Be7FeCu8 [#139] (close pair) was studied in DFT (r2SCAN), where its closest separation of the Fe atom pair equals 2.388 angstrom. Within DFT (LDA), a neutral O vacancy in Sc4CNO2 [I4/mmm] (40-atom cell) is found to have a DOS near EF (about ±0.4 eV) of 0.220 states/eV per atom. Within DFT (r2SCAN), the (010) facet of Cd2ZnSeTe2 [#36] (3.8 Å film) is found to have an EA of 3.39 eV. A lithium atom occupying a silver lattice site (Li_{Ag}) (site 2 of 5) in AgCu [#99] (1 in 20) was studied in DFT (PBEsol), where its substitutional energy equals -0.45 eV. Within DFT (r2SCAN), Sc4Ni6Sn3Ge [#6] is found to have an average distance from Sn to its 7 nearest neighbors of 2.749 angstrom and an average distance from Ge to its 7 nearest neighbors of 2.548 angstrom. KAlTi2O6 [#15] was studied in DFT (r2SCAN), where its volume per atom equals 14.8 Å3/atom. Within DFT (r2SCAN), a neutral vacancy on the titanium sublattice (v_{Ti}) (site 6 of 7) in Ti7VC2N6 [#1] (32-atom cell) is found to have an avg. 1NN radial relaxation around the defect (+ outward, − inward) of 0.054 angstrom and a maximum host-atom displacement Δr_max of 0.113 angstrom. Within r2SCAN+D3(BJ), a neutral vacancy on the sulfur sublattice (V_{S}) (next to 4 Hg) in CdHg2S3 [#119] (30-atom cell, from the pure elements) (remark: doubtful: it includes the strain energy of another functional's geometry) is found to have a formation enthalpy of 1.65 eV. bismuth orthoniobate [#88] was studied in hybrid DFT (HSE06), where its formation energy per atom equals -2.11 eV atom⁻¹. Within hybrid DFT (HSE06), the (100) surface of SrSnS2 [Pmn21] (4.1 Å film) is found to have a VBM depth below vacuum of 4.85 eV. Within DFT (r2SCAN), LuHOS [#11] is found to have an average distance from Lu to its 3 nearest neighbors of 2.307 angstrom. The (11-20) facet of CuGe [#194] (11.3 Å film) was studied in hybrid DFT (HSE06), where its calculated energy gap equals 0.00 eV. Within r2SCAN+D3(BJ), a neutral vacancy on the selenium sublattice (V_{Se}) (site 2 of 2) in Hf2S2SeTe [#1] (24-atom cell, from the pure elements) is found to have a formation enthalpy of 4.10 eV. Within r2SCAN+SOC, the (110) facet of VPd2Au2 [#139] (5.9 Å film) is found to have a WF of 4.89 eV. A neutral vacancy on the gold sublattice (V_{Au}) (next to 10 Au and 2 Ca) in CaAu7 [#225] (32-atom cell) was studied in MS-B86bl, where its DOS near EF (about ±0.4 eV) equals 0.338 states/eV per atom. Zr2Pt3Se10 [P-3m1] was studied in TM, where its DOS near EF (about ±0.4 eV) equals 0.161 states/eV per atom. Ga3FeN4 [#215] was studied in DFT (PBEsol) (remark: not the ground state), where its magnetic moment equals 0.62 μB per atom. A (0001)-oriented slab of TaRu3 (about 9 Å thick, with Co for the outermost Ru) was studied in DFT (LDA), where its DOS near EF (about ±0.2 eV) equals 1.348 states/eV per atom, its electron spin polarization in an energy window around EF equals -5.23 % and its largest on-site spin moment equals 0.587 μ_B. Within DFT (r2SCAN), the (110) facet of Pt4NiAg [#123] (7.8 Å film) (remark: doubtful) is found to have a WF of 5.24 eV. Within DFT (r2SCAN), As substituting for Rh in Nb3Rh [Pm-3n] (1 in 8) is found to have a substitutional energy of -0.34 eV. Within DFT (r2SCAN), CaZr4Zn5 [#123] is found to have a volume per atom of 19.3 Å3/atom. Within DFT (LDA), a neutral vacancy on the zinc sublattice (V_{Zn}) (site 3 of 3) in Hf6CuZn5 [#12] (24-atom cell, from the pure elements) (remark: doubtful: it includes the strain energy of another functional's geometry) is found to have a formation enthalpy of 2.13 eV. Pd2Au [#139] was studied in DFT (r2SCAN), where its lattice constant a equals 2.807 angstrom and its c lattice constant equals 12.01 angstrom. ordered LiCl0.75Br0.25 [#221] was studied in DFT (r2SCAN), where its lattice constant a equals 5.188 angstrom.